Simulation summary

r2SCAN+rVV10 gives a 6-layer stack of MoS2 in AbA CaC BcB CaC AbA BcB stacking (sites lettered from the bottom, anions in capitals) (remark: not checked against measurements) a share of the conduction band minimum on layer 5 from the bottom of 0.00 % and a share of the conduction band minimum on layer 6 from the bottom of 0.00 %.